| formula | symmetry | system | theory | DOS within ~0.2 eV of E<sub>F</sub> [states/eV per atom] |
|---|---|---|---|---|
| TiVSi<sub>4</sub> | Amm2, orthorhombic | +1.2% (010) biaxial strain | r2SCAN | 0.431 |